Computed values

According to r²SCAN+rVV10, a Ruddlesden-Popper Ba<sub>3</sub>Zr<sub>2</sub>S<sub>7</sub>(001) slab (No. 139) (top layer S, then Ba, from the bulk band edges) has an ionisation energy of 4.46 eV.

At the HSE06 level, the (01-18) surface of SrAl2O(BO3)2 (R-3c) (ending in O over Al, from the bulk band edges) shows an ionisation energy of 8.28 eV.

According to r2SCAN, a BaSi<sub>6</sub>N<sub>8</sub>(110) slab (No. 44) (top layer a half-occupied layer of Ba, then N, from the bulk band edges) has an ionisation energy of 4.12 eV.

According to r2SCAN, the (20-1) surface of NiCr2S4 (C2/m) (ending in S over Cr, from the bulk band edges) has an ionisation energy of 5.67 eV.

At the r2SCAN level, an AuV<sub>2</sub>S<sub>4</sub>(010) slab (No. 44) (top layer Au, then 2 S, from the bulk band edges) shows an ionisation energy of 4.77 eV.

At the HSE06 level, the (001) surface of KNbF6 (P42/mcm) (ending in half a plane of K over 2 F, from the bulk band edges) shows an ionisation energy of 10.02 eV.

At the r²SCAN+U level, a Ga<sub>2</sub>VMoO<sub>6</sub>(110) slab (No. 15) (top layer O, then V, from the bulk band edges) shows an ionisation energy of 5.86 eV.

According to r²SCAN+rVV10, an In<sub>7</sub>Te<sub>10</sub>(10-11) slab (No. 155) (top layer InTe<sub>0.5</sub> (out of In<sub>2</sub>Te<sub>2</sub>), then InTe<sub>2</sub>, In, Te, In, 2 Te, In, In, Te, Te, Te, Te, Te, In, In, 2 Te, In, Te, In, InTe<sub>2</sub>, In<sub>2</sub>Te<sub>2</sub> and Te, from the bulk band edges) has an ionisation energy of 5.21 eV.

At the HSE06 level, a Ba<sub>6</sub>SnNb<sub>4</sub>O<sub>18</sub>(10-17) slab (No. 166) (top layer a half-occupied layer of O, then NbO<sub>2</sub>, 2 O and Nb, from the bulk band edges) shows an ionisation energy of 6.36 eV.

At the HSE06 level, a BaCe(CO<sub>3</sub>)<sub>2</sub>F(0001) slab (No. 166) (top layer a half-occupied layer of Ba, then F, from the bulk band edges) shows an ionisation energy of 3.60 eV.

At the r2SCAN level, the (001) surface of tetragonal double perovskite Sr2CdWO6 (I4/m) (ending in half a plane of Sr over O, from the bulk band edges) shows an ionisation energy of 4.54 eV.

At the r2SCAN level, the (110) surface of cubic Sc2O3 (Ia-3) (ending in ScO2 over Sc2O2, from the bulk band edges) shows an ionisation energy of 5.91 eV.